DFT results

According to DFT-PBEsol, tetragonal ZnScPO [P4/nmm] (in the unit cell of YZnPO) has a calculated VBM–CBM gap of 0.6 eV.